Calculated properties

Formula	System	Theory	Remark	Energy relative to 0.25 perovskite SrTiO3 + 0.75 perovskite BaTiO3 [meV per formula unit]
superlattice of alternating (110) layers of perovskite SrTiO$_{3}$ and BaTiO$_{3}$	1 and 3 cation planes in turn, stress-free	DFT-LDA	not checked against measurements	15.5